DFT results

GGA-PBE run on orthorhombic MnRuO4 [Cmmm, No. 65] (remark: doubtful) finished: cell volume per atom = 10.1 Å3/atom